| Compound | Space group | Theory | Remark | Formation energy [eV per atom] |
|---|---|---|---|---|
| VIrMn | #194 | RPA@r2SCAN | - | -0.3 |
| Sn3Pb3C4Ge2 | Cm | HSE06 | - | 1.0 |
| Al2S2Te | I41md | LDA | - | -0.9 |
| PtNiAl2 | #8 | HSE06 | doubtful: it includes the strain energy of another functional's geometry | -0.9 |
| ordered Ge0.8Sn0.2Se0.6Te0.4 | #160 | r2SCAN | - | -0.1 |
| dibarium germanate (Ba2GeO4) | #40 | SevenNet-l3i5 (machine-learned potential) | - | -2.4 |
| La4SeO3 | #221 | r2SCAN | - | -2.6 |
| InAl2PAs2 | #119 | PET-MAD-S 1.6 (machine-learned potential) | - | -0.5 |
| Mg2Cd2Hg2TeS5 | #5 | r2SCAN | - | -0.8 |
| Hg2Be3S4Se | #160 | r2SCAN | - | -0.6 |
| Hf4C | #221 | r2SCAN | - | -0.3 |
| Sc2CuIn | #123 | PBEsol | - | -0.4 |
| BeZnGe2As4 | #82 | HSE06 | - | -0.2 |
| Ba2MgSi | #38 | PBEsol+D3(BJ) | doubtful: it includes the strain energy of another functional's geometry | -0.2 |
| HfTi2C2N | P3m1 | optB86b-vdW | doubtful: it includes the strain energy of another functional's geometry | -1.3 |
| InGa6P7 | Imm2 | LDA | - | -0.4 |